{"formula": "amorphous InGaZnO4", "case": "Ga atom (neighbours O at 1.90, 1.90, 1.91 and 1.96 Å; H at 1.90 Å; nearest metal Ga at 3.10 Å; 1.9 Å from the defect) at an O vacancy holding one H (charge +1; as H on metal; the missing O was bonded to 1 In and 2 Ga; nearest metals Ga at 1.9 Å, Ga at 2.1 Å, In at 2.3 Å, Zn at 2.8 Å and Zn at 3.1 Å)", "xc": "r2SCAN ΔSCF", "remark": "not checked against measurements; a learned potential made the glass; includes a lasting rearrangement of the glass; without the cell's charged background, about 0.2 eV higher per unit of positive charge", "core-level Ga 2p binding-energy shift (relative to its element's mean in the defect-free film) [eV]": 0.04}